DFT results

Compound; Case; Theory; Ca 4s character of the orbital vacated on vertical ionization [%]; Fraction of the vertically ionized orbital outside the occupied free-atom shells [%]; rms radius of the hole orbital for vertical ionization [Å]
gaseous CaCl; name: calcium monochloride; ωB97M-V//ωB97X-D3(BJ); 85; 10; 2.2